Calculated properties

When an O atom (bonded to 2 In, 1 Ga and 1 Zn; 3.68 Å from the defect) at interstitial H (charge -1; as a hydroxyl; nearest metals In at 2.6 Å, Ga at 2.6 Å, Ga at 3.1 Å, In at 3.3 Å and Ga at 3.4 Å) in underdense amorphous InGaZnO4 of density 5.53 g/cm³ is calculated with HSE06 on r2SCAN geometries (remark: such values missed their lab check; a learned potential made the glass; metals trap two of the electrons, and in HSE06 such forms are almost never as stable as charge +1), the ¹⁷O quadrupolar coupling constant C_Q is -2.28 MHz.
When hydroxylated bixbyite Y2O3(111) (3.1 bridging OH/nm²) after adsorption of 4.1 HF/nm² (1.94 nm² surface cell) is calculated with r2SCAN+rVV10, the valence band edge of the top half of the slab, referenced to the vacuum level is -5.55 eV and the E_CBM − E_vac for the slab's top half is -1.17 eV.
We ran scalar-relativistic LDA on an isolated pair of neutral Ru and W atoms (lowest electronic state found, spin-unrestricted) (remark: unlike r2SCAN's) and found that its difference between the numbers of majority- and minority-spin electrons at 0.6 Å is 2.
When NbCl5 adsorbate on a clean TiO2(101) substrate (anatase phase) (non-dissociative adsorption, θ = 0.86 nm⁻²) is calculated with RPBE-D3//r2SCAN+rVV10 (remark: not checked against measurements; at best metastable, as a reacted form is lower in r2SCAN+rVV10), the E_ad (negative values indicate attraction to the surface) is -1.56 eV.
When the reaction Si-O + H2O → Si-OH + H-O of one molecule with one Si-O bond in Zn2SiO4 (amorphous) (at one 1.65 Å bond picked as typical, with the attacked Si bonded to 4 O, and the leaving O to 1 Si and 2 Zn at angles of 117° and 134° to the bond, at the transition state) is calculated with r2SCAN+rVV10 (remark: a learned potential made the glass; other bonds change too; the highest of 2 saddles), the partial charge of the attacked silicon from Bader analysis is 3.18 e, the q_Bader(leaving O) is -1.38 e, the partial charge (Bader) on the molecule's O is -1.32 e and the Bader charge on the transferred H atom is 0.64 e.
When the band of the bend of GeH bonded to three Ge (the lower in wavenumber of 2 such; one mode per cell) at the reacting site after the step GeH3* → GeH* + H2(g) (at two bonded surface atoms (Ge-GeH3 and Ge-H)) on (110)-oriented germanium with hydrogen surface termination outside the reaction site (cell area 1.4 nm²) is calculated with r2SCAN+rVV10 (remark: the product may have lower forms), the wave number (harmonic) is 559 cm-1 and the harmonic wavenumber after deuteration (H → D) is 398 cm-1.
When decomposition of adsorbed SiF(CH3)3 to adsorbed SiF(CH3)2 and adsorbed CH3 on the Ir(111) surface is calculated with rev-vdW-DF2 (remark: not checked against measurements), the reaction energy E_rxn, non-interacting separate adsorbates is -0.86 eV.
We ran r2SCAN on aluminum as an impurity at the Σ = 11 (113) symmetrical tilt boundary about [1-10] in b.c.c. molybdenum (solute coverage 1.01 atoms/nm²) (remark: this method missed its lab check) and found that its segregation energy at the most favorable segregation site, referenced to the lowest-energy bulk Mo site (negative means segregation is favorable) is -0.47 eV.